Formula	Symmetry	Case	Theory	Remark	Result
NdPdCoGe₂	P4/nmm	-	PBE	-	lattice parameter a 4.141 angstrom; cell parameter along the c axis 10.53 angstrom
SnHfO3	Pm-3m	-	PBE	-	mean atomic volume 14.3 Å^3/atom
In₃GaN₄	P6₃mc	-	LDA	doubtful: the gap is so narrow that the bands may be inverted	electron band mass 0.03 m_e
Zr5CuPb3	P63/mcm	+1% biaxial strain in the (0001) plane	EAM (force field)	doubtful: it relaxed to a cell whose proportions differ from the given one's by over 8%	E_strained − E_unstrained 1.128 meV atom⁻¹; mean biaxial stress (tension positive) 0.670 GPa